We ran PBEsol on HSE06 geometries on the N(i) defect in bixbyite In2O3 [Ia-3, cubic] (charge +2, spin 1/2, about C1 symmetry, nucleus: In with 6 O at 2.10 to 2.27 Å, 2.85 Å from the atom with the most spin) and found that its quadrupolar coupling constant CQ of ¹¹⁵In is 210 MHz and its net spin within the atom's Voronoi cell is 0.007 electrons.
We ran RPBE//r2SCAN+rVV10 on the reaction C2H5* → C2H5(g) (desorption of a radical) at a surface N atom on otherwise hydrogen-covered AlN(000-1) surface (H on three top atoms in four, a neighbouring N bears H, 1.00 nm² cell) (remark: not checked against measurements) and found that its E_desorption is 2.85 eV.
We ran HSE06 on r2SCAN geometries on an O atom (of a hydroxyl; neighbours Zn at 1.93 Å (which has 6 O), Zn at 2.02 Å (5 O); H at 0.967 Å; 0.97 Å from the defect) at interstitial H (charge -1; as a hydroxyl; nearest metals Zn at 2.3 Å, Zn at 2.4 Å, Zn at 2.6 Å, Ga at 2.8 Å and Ga at 3.5 Å) in a-InGaZnO (In:Ga:Zn = 1:2:1) (remark: such values missed their lab check; a learned potential made the glass; metals trap two of the electrons, and in HSE06 such forms are almost never as stable as charge +1; includes a lasting rearrangement of the glass) and found that its ¹⁷O quadrupole coupling C_Q (eQV_zz/h) is -7.54 MHz and its quadrupole asymmetry parameter η is 0.73.
When a nearest-neighbor H(i)–N(O) pair in periclase (MgO) (charge +1, spin 1/2, about Cs symmetry) is calculated with r2SCAN on HSE06 geometries, the total spin population on the H atoms is 0.04 electrons, the total spin population on the Mg atoms is 0.01 electrons, the total spin population on the N atoms is 0.62 electrons and the total spin population on the O atoms is 0.33 electrons.
When polar o-ZrO2 with 6.25% of the cations replaced by Ga and 1.56% of the O sites left vacant as compensation ((001) film at -2% biaxial strain, one quasi-random Zr30Ga2O63 cell, uniform polarization reversal with the polar and spacer layers swapping roles) is calculated with DFT (PBEsol) (remark: not checked against measurements; probably an upper bound), the ferroelectric switching barrier is 36.0 meV per formula unit.
When an unsupported (111) nanosheet comprising 6 cationic layers of m-Hf0.5Zr0.5O2 (P21/c) (Hf and Zr in alternate planes, bare, doped with 2 La for Hf and 1 O vacancy per 49 Å² cell, dopants in the outermost cation layer) is calculated with r2SCAN+rVV10 (remark: not checked against measurements), the La dopant formation energy with hexagonal La2O3 as source and monoclinic HfO2 as sink is -0.791 eV per La and the doping-induced change in the vacuum level difference (dopant-side surface minus opposite surface) is -0.59 eV.
When an In atom (bonded to 6 O; to 5 O without the defect; 2.84 Å from the defect) at an O vacancy (charge +2; the missing O was bonded to 4 In; nearest metals In at 2.2 Å, In at 2.4 Å, In at 2.6 Å, Ga at 2.7 Å and In at 2.8 Å) in a-InGaZnO (In:Ga:Zn = 2:3:1) is calculated with HSE06 on r2SCAN geometries (remark: such values missed their lab check, which had only other elements; a learned potential made the glass), the ¹¹⁵In C_Q is 380 MHz.
We ran PBE0-D3(BJ) on r2SCAN+rVV10 geometries on the reaction Ge-O + CH3OH → Ge-OCH3 + H-O of one molecule with one Ge-O bond in a-GeO2 (at one 1.74 Å bond picked as typical, with the attacked Ge bonded to 4 O, and the leaving O to 2 Ge at an angle of 126° to the bond) (remark: barely checked against measurements; a learned potential made the glass; probably about 0.2 eV too low, to judge by coupled cluster on molecules; the highest of 2 saddles) and found that its E(TS) − E(free molecule) − E(empty glass) is 1.07 eV.
We ran rev-vdW-DF2 on extra I atom on CoSi(100) (Co/Si termination) at a pre-existing I coverage of 5.1 nm⁻² (1.17 nm² cell) (remark: the layer rearranges into a higher form than its reference, and a lower one may exist; the search may have missed a lower arrangement of the layer) and found that its shortest I-Co distance (adsorbate I, surface Co) is 2.52 Å and its shortest I-Si distance (adsorbate I, surface Si) is 2.85 Å.
We ran ωB97M-V//r2SCAN+rVV10 on the ligand transfer O* + SO2Cl2 → O-SO2Cl* + Cl*, which hands Cl to a top Sc atom (originally bonded to 5 O) on clean (111) surface of bixbyite Sc2O3 (1.67 nm² cell) (remark: not checked against measurements; the ligand ends on another atom) and found that its reaction energy with the separated reactants as the zero of energy is -3.40 eV and its ΔE_rxn (separated reactants → product, most favourable site found) is -3.78 eV.
When the entrance-channel complex of the gas-phase Ta(NH2)I4 + NH3 → Ta(NH2)2I3 + HI protolysis (singlet) is calculated with ωB97X-D3(BJ), the r(H–I) for the bond made in the reaction is 2.96 Å and the hydrogen-iodine bond order from Mayer analysis for the bond that the reaction forms is 0.00.
When a nearest-neighbor Va(Be)–Cd(Be) pair in alpha-BeO (in the lowest form on its migration path) is calculated with DFT (PBEsol) (remark: a rival form or path lies close; not checked against measurements), the lowest of the three principal elastic dipole components, charge -2, Fermi level pinned to the VBM (positive = lattice dilation) is 14.8 eV, the second-largest principal value of the elastic dipole tensor Pij at q = -2 with the Fermi level at the valence band edge (positive sign for expansion) is 30.6 eV and the largest principal value of the elastic dipole tensor in charge state -2 with the Fermi level at the VBM (positive for lattice expansion) is 32.8 eV.
When a nearest-neighbor H(i)–C(O) pair in ferroelectric orthorhombic HfO2 (charge +3, at a 3-fold site of O, C1 symmetry, local vibrational mode: the 3rd highest of 5, a bend or wag of H across its bond to C) is calculated with r2SCAN meta-GGA, the harmonic vibrational frequency shift on substituting ¹³C for the defect's ¹²C is -8.5 cm-1.
We ran rev-vdW-DF2 on r2SCAN+rVV10 geometries on the reaction Si-O + CH3OH → Si-OCH3 + H-O of one molecule with one Si-O bond in borophosphosilicate glass with three B and two P to 14 Si (modelled as Si28B6P4O75) (at one 1.66 Å bond picked for a low transition state, with the attacked Si bonded to 4 O, and the leaving O to 1 P and 1 Si at an angle of 123° to the bond) (remark: barely checked against measurements; the glass is a bond-switching model; other bonds change too; probably about 0.2 eV too low, to judge by coupled cluster on molecules; includes a lasting rearrangement of the glass; a higher saddle may lie on the way) and found that its E(TS) − E(free molecule) − E(empty glass) is 0.06 eV.
We ran ωB97M-V/SMD//B3LYP-D4 with no outer waters on the reaction [Au(C2O4)(H2O)2]⁺ + C2O4²⁻ ⇌ [Au(C2O4)2]⁻ + 2 H2O in aqueous solution (ligand, in any protonation state: oxalate) (remark: this method missed its lab check; the method's mean absolute error on like measurements is 9.3 log units) and found that its base-10 logarithm of the binding constant K at 25 °C is 28.3 and its ΔG° of reaction at 25 °C is -161.7 kJ mol⁻¹.
We ran r2SCAN on HSE06 geometries on As on Ga's site next to O on As's site in zinc-blende GaAs [F-43m] (charge 0, spin 1/2, about C3v symmetry, nucleus: As with 4 Ga at 2.45 to 2.51 Å, 4.54 Å from the atom with the most spin, mean of 6 alike) (remark: this charge is never the stable one; the cell is far too small for this state) and found that its ⁷⁵As nuclear quadrupole coupling constant is -28.1 MHz and its net spin within the atom's Voronoi cell is 0.014 electrons.
When a nearest-neighbor Va(C)–Sb(C) pair in diamond (C) (in the lowest form on its migration path) is calculated with HSE06 hybrid DFT (remark: depends on the cell's size; the same calculation in r2SCAN missed its lab check), the trace of the relaxation volume tensor for q = -1, EF at the VBM is 10.6 Å^3 and the charge-state -1 relaxation volume, Fermi level pinned to the conduction band edge is 9.8 Å^3.
When a B atom (bonded to 4 H and B; 1.8 Å above the adsorbate-free surface's top heavy atom) of intact adsorbed B2H6 on clean (0001) surface of β-Si3N4 (coverage 0.67 per nm²) is calculated with HSE06 ΔSCF on r2SCAN+rVV10 geometries (remark: not checked against measurements; the surface is metastable, as it has a lower form; at best metastable, as a reacted form is lower), the B 1s core-level shift (CLS) from the line of B with bonds to 4 H and to B in gas-phase B2H6 is 0.19 eV.
We ran r2SCAN on r2SCAN+rVV10 geometries on a Cl atom (in Cl3HMoO2; bonded to Mo) of the adsorbed product of the step O-MoCl4* + H2O2 → O-MoCl3(OOH)* + HCl (earlier: MoCl5 binds at O-H and loses Cl as HCl) on SiO2(101) (α-cristobalite, single SiOH: 4.9 nm⁻²) (coverage 0.61 per nm²) (remark: the product may have lower forms) and found that its initial-state Bader charge of Cl (no core hole) is -0.45 e, its Cl Bader charge (core-hole state, incl. hole charge) is 0.12 e and its screening electrons gained by the adsorbate with the core hole (Bader count, which overstates charge transfer) is 0.18.
When the dissociation of adsorbed SiH3CH3 into adsorbed SiH2CH3 and adsorbed H on the Si-terminated (011) surface of PtSi (b < a < c setting) precovered with 15.8 Si per nm² (1.58 nm² cell) is calculated with harmonic transition-state theory on RPBE//rev-vdW-DF2 (remark: the surface itself rearranges; the search may have missed a lower arrangement of the layer; the reactant is unbound in this method, so this means little), the decadic logarithm of the forward rate coefficient in s⁻¹ at 200 °C is 3.2, the decadic logarithm of the forward rate coefficient in s⁻¹ at 300 °C is 4.7 and the decadic logarithm of the forward rate coefficient in s⁻¹ at 400 °C is 5.8.
When K migration by the vacancy mechanism in W2C [P-31m] (on W's site, paired with a vacancy of W) is calculated with PBEsol on r2SCAN geometries (remark: not checked against measurements; activation energies built on it missed their lab check), the 3D migration barrier is 4.84 eV and the peak energy of the highest impurity–vacancy exchange step, measured from the most strongly bound impurity–vacancy pair is 4.84 eV.
When Al(CH3COCHCOCH3)3 in solid form (molecular crystal, space group P21/c, 4 formula units per primitive cell) is calculated with PBE0-D4//rev-vdW-DF2 (remark: the same calculation in rev-vdW-DF2 missed its lab check on differences between like compounds; melting and decomposition are ignored; this method overstates metal-organics' vapor pressures, on average over tenfold), the log₁₀(P_sat/Pa) at 25 °C is -1.5, the log₁₀(P_sat/Pa) at 75 °C is 1.5, the log₁₀(P_sat/Pa) at 125 °C is 3.8 and the log₁₀(P_sat/Pa) at 175 °C is 5.5.
When the reaction SiBr2Cl* → SiBr2* + Cl* on Si-terminated HfSi(210) (axes b < c < a) is calculated with r2SCAN+rVV10//rev-vdW-DF2 (remark: not checked against measurements), the surface reaction energy ΔE, each adsorbate in its own cell is -0.34 eV.
When gaseous MoCp2F (name: bis(cyclopentadienyl)fluoromolybdenum) is calculated with G0W0@ωB97X-D3(BJ)//ωB97X-D3(BJ) (remark: not checked against measurements), the binding energy of occupied level 19 counted down from the HOMO, degenerate levels counted once is 17.7 eV, the binding energy of occupied level 20 counted down from the HOMO, degenerate levels counted once is 18.1 eV, the binding energy of occupied level 21 counted down from the HOMO, degenerate levels counted once is 18.4 eV, the binding energy of occupied level 22 counted down from the HOMO, degenerate levels counted once is 22.8 eV, the binding energy of occupied level 23 counted down from the HOMO, degenerate levels counted once is 27.1 eV and the binding energy of occupied level 24 counted down from the HOMO, degenerate levels counted once is 32.7 eV.
We ran HISS on V_O near the interface of m-ZrO2 (001) over amorphous SiO2 (4.6 Å into the amorphous SiO2 from interface 2, at a site bonded to 2 Si) (remark: one site in one model; shallow levels aren't counted) and found that its stable charge state with the Fermi level at the VBM of monoclinic ZrO2 is 2 e and its thermodynamically stable charge q with EF at EC of monoclinic ZrO2 is 0.00 e.
When the Nb(Cd) defect in sphalerite-type CdTe is calculated with HSE06 hybrid DFT, the lowest stable charge state q is 0.00 e.
We ran HSE06 hybrid DFT on the Pd(i) defect in antimonselite (Sb2Se3) (remark: a lower state may be missing; less sure for a partly filled d or f shell; a charge may not be stable; this method missed its lab check) and found that its (+4/+2) defect level above the top of the valence band is 0.18 eV and its (+4/+2) defect level below the bottom of the conduction band is 1.26 eV.
We ran r2SCAN on HSE06 geometries on a nearest-neighbor Ti(Hf)–P(Si) pair in hafnon (HfSiO4) (charge -1, spin 1, about Cs symmetry, nucleus: Ti with 7 O at 2.13 to 2.46 Å, part of the defect and with the most spin) (remark: transition-metal guests' couplings missed their lab check; the orbital term is left out, and may be large; in a test radical the isotropic part was over 25% off the all-electron value) and found that its axial component of the ⁴⁷Ti hyperfine tensor, (A∥ − a_iso)/2 is -5.34 MHz.
When a Si atom (bonded to 3 O at 1.63 to 1.64 Å and 1 N at 1.70 Å; bonded to the added N; 5.7 Å into the amorphous SiO2 from the other interface) at an O vacancy with added NH (charge 0; 6.3 Å into the amorphous SiO2 from the interface) in a stack of atomistic model 2 of the all-amorphous SiO2-on-InGaZnO4 stack is calculated with PBEsol ΔSCF on HSE06 geometries (remark: atoms' shifts narrowly missed their lab check; one small model of the interface; the frozen core made Si's shifts 12% too large in test molecules), the Si 2p chemical shift relative to the same atom in the absence of the defect is -0.37 eV, the initial-state part of the defect-induced Si 2p BE shift (same atom, with vs. without the defect) is -0.26 eV and the final-state component of the Si 2p CLS vs. the same atom in the defect-free cell is -0.11 eV.
We ran rev-vdW-DF2 on the reaction AlH(iPr-amd)* → Al(iPr-amd)* + H* on Al-terminated NiAl(100) (iPr-amd: N,N'-diisopropylacetamidinate) (remark: this method missed its lab check) and found that its forward activation barrier from the adsorbed reactant is 1.20 eV.
We ran harmonic transition-state theory on r2SCAN+rVV10//rev-vdW-DF2 on the elementary step cyclo[CCHCHCHCHCH]* + O* -> cyclo[CCCHCHCHCH]* + OH* on the Ir(100) surface (remark: the same calculation in rev-vdW-DF2 missed its lab check on barriers; the barrier may be too low, as DFT didn't follow the whole path) and found that its log10 of the site-normalized forward rate constant in s⁻¹ at unit coverages, 200 °C is 5.5, its log10 of the site-normalized forward rate constant in s⁻¹ at unit coverages, 300 °C is 6.8, its log10 of the site-normalized forward rate constant in s⁻¹ at unit coverages, 400 °C is 7.8 and its log10 of the reverse rate constant in s⁻¹ at 300 °C, per site at unit coverages is 3.4.
We ran DD-r2SCAN + one-dimensional multiphonon theory with HSE06 coupling on Zn on Si's site in 3C-SiC [F-43m] (net spin 2 μB at charge 0 and 1 μB at charge -1) (remark: the carrier changes its orbital on the way; from an extrapolated curve; other routes probably dominate; such values missed their lab check badly, and real capture can be far faster) and found that its direct MPE hole capture cross section at 300 K (initial charge -1) is 8.1e-17 cm².